1. monoclinic ordered Mg₀.₃₇₅Zn₀.₆₂₅O in Cm, substitutional Ag on the Zn site (site 4 of 4), 1/10 substitution: r2SCAN lattice constant a 10.44 Å, lattice constant b 6.532 Å, lattice constant c 5.649 Å, mean distance from the doped site to its 4 nearest neighbours 2.208 Å, change in volume per atom 1.898 %
2. monoclinic PtPdNi₂Ge₄ in Pm: PBEsol lattice constant a 5.477 Å, lattice constant b 3.555 Å, lattice constant c 5.998 Å, density 10.09 g/cm³, mean distance to the nearest neighbour 2.387 Å, β of the conventional cell 90.22 °